Simulation summary

formula  space group  system  theory  remark  result  lab value
CuMnAsO₄  Cmcm, no. 63  -  r²SCAN+U  -  net moment 0.00 μB/atom  -
GdCuGe₂₄Si₃₂P₅H  P1, no. 1  -  DFT (r2SCAN)  -  energy of formation -0.02 eV/atom  -
ThMn2Pt3Sb3  Imm2  (051) surface  DFT (r2SCAN)  -  surface energy 1.01 J/m2  -
Na₅In₂Ga₃O₁₀  C2/m, no. 12  -  DFT (r2SCAN)  -  net moment 0.00 μB/atom  -
Na₂BaCuAlSi₃  Pmn2₁, no. 31  -  r²SCANh  -  volume 24.1 Å³/atom  -
WO₃  P2₁2₁2₁, no. 19  -  r²SCAN+U  -  energy above competing phases 25 meV/atom  -
Ca3N4  P-1  -  DFT (r2SCAN)  -  net moment 0.00 μB/atom  -
LaZn₃P₃  P6₃/mmc, no. 194  -  r²SCAN+rVV10  -  volume 20.2 Å³/atom  -
Ti14SnV8CH3Se42  R3  -  r²SCAN+rVV10  the magnetic order is undecided  net moment 0.09 μB/atom  -
MoO₂  I4₁/amd, no. 141  -  r²SCAN+U  -  bulk modulus 181 GPa  -
Ba₄Ge₃Bi  Amm2, no. 38  -  r²SCAN+rVV10  -  volume 35.1 Å³/atom  -
Ta₅Rh₂₉Pt₆(0001) surface  P6̄m2, no. 187  -  DFT-PBEsol  -  surface energy 1.84 J/m2  -
LiNbSiO₅  P2₁/c, no. 14  -  hybrid DFT (HSE06)  -  calculated band gap 5.03 eV  -
GaTeI  Pnma, no. 62  -  r²SCAN+D4  -  density 5.07 g/cm³; energy above competing phases -37 meV/atom  GaTeI (phase not stated): density 4.75 g/cm³
Th2CdZnAs2N2  R3m  -  hybrid DFT (HSE06)  -  calculated least direct gap 1.27 eV; calculated band gap with spin-orbit coupling 1.05 eV  -
Zn₂Ga₂O₅  R3m, no. 160  nitrogen atom occupying an oxygen lattice site  the study of a defect (r²SCAN, against HSE06's band edges)  -  defect's formation energy in mid-gap, under the growth that favours it 1.92 eV  -
Tl2Cu7Mg16Al7Se32  Amm2  -  r²SCANh  -  density 4.18 g/cm³  -
AlVO4  Cmcm  (010) surface  DFT (r2SCAN)  -  surface energy 0.70 J/m2  -
ScAg₃(101) surface  I4/mmm, no. 139  -  DFT (r2SCAN)  -  surface energy 1.32 J/m2  -
Sr5Ge3  I4/mcm  (001) surface  DFT (r2SCAN)  -  surface energy 0.74 J/m2  -
ZnAu₂O₄(001) surface  I4₁/amd, no. 141  -  r²SCAN+rVV10  -  semilocal ionisation energy 7.26 eV; semilocal electron affinity 6.05 eV  -
Cr2Si9C9P4  P3m1  -  hybrid DFT (HSE06)  -  calculated least direct gap 1.28 eV; density 3.61 g/cm³  -
Pd₂CuSb  Fm3̄m, no. 225  -  DFT (r2SCAN)  -  calculated band gap 0.00 eV  -
Lu₆ThPdGe₂Si₁₀  Pm, no. 6  -  DFT (r2SCAN)  -  energy of formation -0.65 eV/atom  -
CuZn₂AlSe₄  I4̄2m, no. 121  -  DFT (r2SCAN)  -  calculated band gap 1.47 eV  -
Cs8NbMo3O16  P-1  -  r²SCAN+U  -  density 4.30 g/cm³; energy above competing phases 24 meV/atom  -
Ba₆IrGa₂  P6̄2m, no. 189  -  DFT (r2SCAN)  -  largest atomic moment 0.24 μB; magnetisation 0.00 T; size of the spin polarisation at Fermi level 0.00 %; lead of parallel spins over the best other order -4 meV per magnetic atom  -
LiCa₃GdPd₁₁O₁₆  Cm, no. 8  -  DFT (r2SCAN)  the magnetic order is undecided  net moment 0.22 μB/atom  -
CaAl₁₂Si₄O₂₇  P3̄, no. 147  -  r²SCAN+rVV10  -  net moment 0.00 μB/atom  -
TlCa2NbO6  P21/c  -  DFT-PBEsol  -  density 6.12 g/cm³; energy above competing phases 24 meV/atom  -
TlCaAl₃Si₅O₁₆  P1̄, no. 2  -  r²SCAN+rVV10  -  elongation of the equilibrium shape 1.15; flatness of the equilibrium shape 1.14; share of the equilibrium shape on its main form of face 21 %; mean surface energy of the equilibrium shape 1.23 J/m²; formation energy of a 5 nm particle -2.927 eV per atom; sphericity of the equilibrium shape 0.91  -
AgCr2F7  C2/c  (100) surface  DFT (r2SCAN)  -  adsorption energy of CO by the try's functional -1.01 eV; length of the adsorbed CO's bond 1.129 Å  -